HSE06+D3 run on C₁₀H₈N₂S₂ (P2₁/c), at p = 4.5 GPa finished: lattice constant a = 7.987 Å, b-axis length = 6.163 Å, unit-cell edge length c = 8.715 Å, theoretical density = 1.872 g cm⁻³, average nearest-neighbor distance ⟨d_NN⟩ = 1.232 Å, minimum distance from S to its nearest neighbors = 1.710 Å
PET-MAD-S 1.6 (machine-learned potential) run on Ag₂SiTe₃ (Imm2), under uniaxial strain of -1.5% in the [100] direction finished: atomic volume = 30.4 Å3/atom